Simulation summary

harmonic transition-state theory on RPBE//rev-vdW-DF2 predicts that the transformation of surface-bound Ti(NH2)Br4 into surface-bound Ti(HBr)(NH)Br3 on the nitrogen/titanium-terminated (100) face of TiN has a log10 k_fwd (s⁻¹) at 200 °C of 2.0, a log10 k_fwd (s⁻¹) at 300 °C of 4.1, a log10 k_fwd (s⁻¹) at 400 °C of 5.6 and a log10 of the reverse rate constant in s⁻¹ at 300 °C of 11.7.

ωB97X-D3(BJ) predicts that gaseous Me2C=CH2 (name: isobutene) has a shortest C–H bond length of 1.085 Å, a longest C–H bond length of 1.095 Å, a r_min(C–C bond) of 1.329 Å and a longest C–C bond of 1.505 Å.

LC-ωPBE-D3(BJ)/SMD//B3LYP-D4 gives the aqueous cleavage of the Si-C bond of Si(OH)3-CH3 (a cluster model of a low-k organosilicate) by HF (3 further explicit waters, etchant at 1 mol/L, associative path) (remark: this method missed its lab check; the change with temperature is unreliable) a log10 k (Eyring, per bond, k in s⁻¹, 80 °C, 1 M etchant) of -13.1.

RPBE on rescaled r²SCAN geometries predicts that a freestanding 1.33-nm-thick (111)-oriented thin film of Ir (iridium) [Fm-3m, #225] (conduction along [10-1] at 300 K, 6 atomic planes thick) (remark: not checked against measurements) has a ballistic conductance normalised to width of 30.8 G₀/nm, an area-normalized ballistic conductance of 1.77 ×10¹⁵ S/m², a conductance per unit cross section relative to bulk in the ballistic limit of 0.890 and an electrical conductivity normalized to the bulk value for the same constant relaxation time of 0.683.